Computed values

Calculations on N on O's site in CoNbO4 [C2/m] (site 4i at 0.26 0 0.64) with r²SCAN with HSE06 band edges yield a ZPL position for hole capture by a center of charge -1 of 2.24 eV, a Franck–Condon shift for hole capture at charge -1 of 0.40 eV, a mean phonon energy ħω for hole capture at q = -1 of 70 meV, a lower bound on the HR factor for hole capture at charge -1 of 5.7, a classical hole capture barrier from the configuration coordinate diagram (initial charge -1) of 2.13 eV and a free-to-bound emission peak (radiative hole capture, initial q = -1) of 1.84 eV.
Calculations on a magnesium-for-indium substitution (Mg_In) in orthorhombic GaInBa2O5 [Imma] with r²SCAN with HSE06 band edges (remark: further charges may be stable) yield a zero-phonon line (ZPL) for electron capture at q = 0 of 2.39 eV, a lattice reorganization energy λ (e⁻ capture, initial q = 0) of 0.90 eV, an average phonon energy for electron capture in charge state 0 of 47 meV, a HR factor S, lower limit (e⁻ capture, charge state 0) of 19.0, a classical activation energy for non-radiative electron capture by a centre of charge 0 of 0.61 eV and a vertical emission energy for radiative electron capture by the 0 state of 1.49 eV.